We ran RPBE//rev-vdW-DF2 on the reaction H2O2* → 2 OH* on Rh(111) precovered with 3.0 PF3 per nm² (1.01 nm² cell) (remark: the clean surface's value is doubtful) and found that its ΔEa,app (covered − clean), with gas-phase reference states is 0.18 eV.
When HCOOH* → HCOO* + H* on acac-precovered Ru(0001) (2.5 acac/nm²) (1.59 nm² cell, acac: acetylacetonate) is calculated with rev-vdW-DF2 (remark: this method missed its lab check on clean surfaces' barriers; the clean surface's cell may differ in width), the ΔEa,app (covered − clean), with gas-phase reference states is 0.19 eV.
We ran rev-vdW-DF2 on the reaction Ir(EtCp)(chd)* → Ir(cyclo[CH2CHCHCHCHCH])(EtCp)* + H* on Ir(111) precovered with 3.7 NH per nm² (1.61 nm² cell, chd: 1,3-cyclohexadiene) (remark: this method missed its lab check on clean surfaces' barriers; the layer has a lower arrangement that the search missed; the search may have missed a lower arrangement of the layer; it binds differently on the clean surface) and found that its ΔEa,app (covered − clean), with gas-phase reference states is 0.81 eV.
We ran optB88-vdW//rev-vdW-DF2 on the reaction Mo(CH2CHCH2)Cp(CO)2* → Mo(CH2CHCH2)(CO)2* + (Cp)* on Mo(110) precovered with 4.6 O per nm² (1.75 nm² cell) (remark: the same calculation in rev-vdW-DF2 missed its lab check on clean surfaces' barriers; the barrier may be too high, as the path starts above the reactants' lowest state; DFT didn't follow the whole path; the clean surface's value is doubtful) and found that its ΔEa,app (covered − clean), with gas-phase reference states is 1.26 eV.